{"formula": "tetragonal IrRuLaSi2", "sg": "I-4m2", "xc": "r²SCAN", "mean formation energy of a set of vacancies [eV]": 2.61}
{"formula": "Zr4SnB2N2", "sg": "P63mc", "case": "(10-10) surface", "xc": "r²SCAN", "work function Φ [eV]": 3.51}
{"formula": "cubic Fe16CdGe7O32", "sg": "P-43m", "xc": "r²SCAN+U", "average volume per atom [A^3/atom]": 10.9}
{"formula": "monoclinic InCaSrNaO4(1 2 1)", "sg": "P2/c", "xc": "r²SCAN", "E_vac − E_VBM [eV]": 4.45}
{"formula": "monoclinic ordered Cs1.5K0.5LiPO4", "sg": "P21/m", "xc": "r²SCAN", "B0 [GPa]": 30}
{"formula": "WN2", "sg": "P63/mmc", "case": "interstitial H", "xc": "the study of a defect (r²SCAN, against HSE06's band edges)", "E_form (mid-gap Fermi level, growth conditions favoring the defect) [eV]": 3.18}
{"formula": "trigonal Ir4FeB2", "sg": "P-3m1", "xc": "r²SCAN", "average surface energy γ_avg of the Wulff particle [J/m²]": 2.08, "relative area of the most exposed facet family in the Wulff construction [%]": 36, "Wulff shape flatness": 1.01, "Wulff shape elongation": 1, "E_f of a 5 nm nanoparticle [eV/atom]": 0.039}
{"formula": "Ta2O5", "sg": "C2/c", "case": "(10-2) surface", "xc": "r²SCAN", "surface formation energy [J/m²]": 0.85}